Calculated properties

In2Sb2Se3Te3 (C2/m, #12), nanosheet, 1 layer | rVV10 | DOS near E_F (about ±0.2 eV): 0.574 states/eV per atom
B3TaV (Cmcm, #63) | TM | DOS near E_F (about ±0.2 eV): 0.332 states/eV per atom
C2SeSnZr4 (P-6m2, #187), (11-20) surface plane, 5.1 Å film | DFT-r2SCAN | DOS near E_F (about ±0.2 eV): 0.539 states/eV per atom
Hf2S3 (C2/m), (010) surface, 5.3 Å film | WC | DOS near E_F (about ±0.2 eV): 0.513 states/eV per atom
Ag2BaGa2Mg2 (R-3m, #166), (10-11) surface plane, 11.6 Å film | DFT-HSE06 (remark: doubtful) | DOS near E_F (about ±0.2 eV): 0.340 states/eV per atom
Ag8Sn3 (C2/m), (100) surface, 9.1 Å film | TASK (remark: doubtful) | DOS near E_F (about ±0.2 eV): 0.314 states/eV per atom
Mg5Pt3 (I4/mcm, #140), (101) surface plane, 4.7 Å film | DFT-HSE06 (remark: doubtful) | DOS near E_F (about ±0.2 eV): 0.316 states/eV per atom
Co4RuZr5 (P4/mmm, #123), (110) surface plane, 4.5 Å film | r²SCAN+rVV10 | DOS near E_F (about ±0.2 eV): 0.855 states/eV per atom | max. atomic spin moment m_s: 1.058 Bohr magnetons
In5La4Y (P4/mmm, #123) | r²SCAN+SOC | DOS near E_F (about ±0.2 eV): 0.497 states/eV per atom
Cu4MnSc5 (P4/mmm, #123), (110) surface plane, 9.0 Å film | DFT-r2SCAN | DOS near E_F (about ±0.2 eV): 0.904 states/eV per atom | spin polarisation near the Fermi level: -8.40 % | max. atomic spin moment m_s: 3.885 Bohr magnetons
AuSi2SrZn (I-4m2, #119) | DFT (LDA) | DOS near E_F (about ±0.2 eV): 0.233 states/eV per atom
AlRu3Sc2 (Cmmm, #65) | WC | DOS near E_F (about ±0.2 eV): 0.873 states/eV per atom